Simulation summary

The (010) surface of Ga3AlN2P2 (Cm) (7.0 Å film) was studied in DFT (PBEsol), where its ionization potential (IP) equals 5.47 eV. Within DFT (LDA), Ge1 Se2 (110) (I-42d) (15.0-Å-thick slab) is found to have an ionization potential (IP) of 6.31 eV. Within PBE0@PBE, Ga1 In1 O3 (0001) (R-3) (18.8-Å-thick slab) is found to have an ionization potential (IP) of 7.87 eV. Within hybrid DFT (HSE06), wurtzite InSb (10-10) (P63mc) (4.0-Å-thick slab) is found to have an ionization potential (IP) of 5.24 eV. In the lab, InSb (F-43m) shows an ionisation energy of 4.8 eV (photoemission threshold).